First-principles data

Within PBEsol on HSE06 geometries, the (v(O)–Zn(Ga)) defect complex in β-Ga2O3 (C2/m, monoclinic) (charge 0, spin 1/2, on the O site with 3 Ga at a mean 1.91 Å and the Ga site with 6 O at a mean 2.00 Å, about C1 symmetry, nucleus: Zn with 5 O at 1.96 to 2.16 Å, part of the defect, 3.38 Å from the atom with the most spin) (remark: this charge is never the stable one; the isotropic part lacks core polarization) is found to have an isotropic hyperfine coupling constant of ⁶⁷Zn of 15.3 MHz and a ⁶⁷Zn anisotropic hyperfine constant b (A∥ = a + 2b) of 1.97 MHz.

Within PBEsol on HSE06 geometries, N on O's site next to N on O's site in InGaZnO4 (P2/m) (Ga and Zn ordered in rows, charge +2, spin 1, on the O site with 2 Ga and 2 Zn at a mean 1.99 Å and the O site with 3 In and 1 Zn at a mean 2.12 Å, about C1 symmetry, nucleus: Zn with 3 O at 1.96 to 2.00 Å and 1 N at 2.08 Å, 2.83 Å from the atom with the most spin) (remark: the ground state is unsure; the isotropic part lacks core polarization) is found to have an isotropic hyperfine coupling constant of ⁶⁷Zn of 36.4 MHz and a ⁶⁷Zn anisotropic hyperfine constant b (A∥ = a + 2b) of 3.02 MHz.